With HSE06 hybrid DFT, we obtain for ZnBeO2 [P4_12_12] a calculated energy gap of 4.59 eV.